First-principles data

compound & system & theory & remark & result \\
\hline
AlN (wurtzite), Lu content 16.7% of cation sites & (0001) epitaxial film, -2% biaxial strain, alloy modeled by one Al40Lu8N48 SQS & DFT-LDA & the same calculation in r2SCAN+rVV10 missed its lab check & optical permittivity perpendicular to c 4.97; optical permittivity along c 5.17 \\
MgO (magnesium oxide) & Pd on the Mg site (PdMg), lowest-energy structure taken separately for each charge & DD-r2SCAN & the supercell may bias an open shell's anisotropy; not checked against measurements & isotropic principal value of the elastic dipole (positive if it expands the crystal) (charge 0) 6.4 eV \\
(101) surface of α-cristobalite SiO2 with a single-silanol density of 4.9 nm⁻² & etch step (*O)HfF3 + HF(g) + H2O(g) → *OH + HfF4(g) + H2O(g) (HF breaking the last Hf-O back bond, with H2O as the proton's relay; once the site has reacted with 2 HF; Hf in place of the reacting Si atom; the site also has a dative bond to *OH), 1.63 nm² surface cell & r2SCAN+rVV10 & a lower adsorbed state, with the proton already passed, may exist; the reference surface relaxed to a lower form & zero-point correction to the co-adsorption energy of both molecules before reaction 0.20 eV \\
amorphous oxide of In and Ga in the atomic ratio 3:1 & O atom (bonded to 3 In at 2.10 to 2.27 Å), quenched sample no. 1, free of defects & r²SCAN & such values missed their lab check; a learned potential made the glass & quadrupole coupling C_Q of ¹⁷O 4.91 MHz; field-gradient asymmetry η 0.70 \\